Calculated properties

We ran r²SCAN on O vacancy with 2 added H atoms near the amorphous Al$_{2}$O$_{3}$/amorphous InGaZnO$_{4}$ interface (distance from interface 2 into the amorphous Al$_{2}$O$_{3}$: 2.0 Å) (remark: one site in one model; a lower structure may be missing; the passivant doesn't stay bonded at the defect; includes a wider rearrangement of the stack; an unsure charge correction; its depth differs with its charge; not checked against measurements) and found that its binding energy relative to 2 separated H interstitials 5.2 Å deep in amorphous Al$_{2}$O$_{3}$ (positive for binding), with the Fermi level at the a-InGaZnO$_{4}$ VBM is -0.58 eV, its E$_{B}$ (bound if positive) relative to 2 separate interstitial H atoms at 5.2 Å in a-Al$_{2}$O$_{3}$, for E$_{F}$ = E$_{midgap}$(a-InGaZnO$_{4}$) is -0.58 eV and its binding energy (positive if bound) relative to 2 separate atoms of interstitial H 5.2 Å into the amorphous Al$_{2}$O$_{3}$, Fermi level at the CBM of amorphous InGaZnO$_{4}$ is -0.58 eV.